compound, space group, case, method, remark, result
D1a Ni₄W, -, -, r²SCAN+rVV10, -, DOS within ~0.2 eV of EF 0.867 states/eV per atom
AlPdTi (101̄0), "P6₃/mmc, No. 194", film thickness 11.5 Å, r²SCAN, -, DOS within ~0.2 eV of EF 0.857 states/eV per atom
Sr3Zn2Sn4, C2/m, "(110) surface, 8.7 Å film", HSE, -, DOS within ~0.2 eV of EF 0.373 states/eV per atom
ThBrCl, "P2₁/m, No. 11", -, r²SCAN-L, doubtful, DOS within ~0.2 eV of EF 0.472 states/eV per atom
PdCo₃Fe₄ (100), "I4/mmm, No. 139", film thickness 3.8 Å, PBEsol+SOC, -, DOS within ~0.2 eV of EF 1.006 states/eV per atom; maximum local spin moment 2.912 Bohr magnetons; maximum magnitude of the site-projected orbital moment 0.078 Bohr magnetons
WTaO₄ (100), "Pmn2₁, No. 31", film thickness 4.1 Å, r²SCAN, -, DOS within ~0.2 eV of EF 0.238 states/eV per atom
Cr₈W (110), "I4/mmm, No. 139", film thickness 18.2 Å, r²SCAN, -, DOS within ~0.2 eV of EF 0.754 states/eV per atom
Al₂PtSr (112̄0), "R3̄m, No. 166", film thickness 6.5 Å, r²SCAN, doubtful, DOS within ~0.2 eV of EF 0.778 states/eV per atom